Compound & Case & Functional & Remark & Harmonic vibrational wavenumber ν̃ [cm-1] \\
\hline
SiO2(101) (α-cristobalite, 4.9 single silanols/nm²) & band of the antisymmetric Mo-Cl stretch of Cl bonded to Mo (one mode per cell) at the reacting site before the step O-MoCl4* + SiH4 → O-MoHCl3* + SiH3Cl (earlier: MoCl5 binds at O-H and loses Cl as HCl), cell covering 1.6 square nanometres & PBEsol & such values missed their lab check in r2SCAN+rVV10 & 435 \\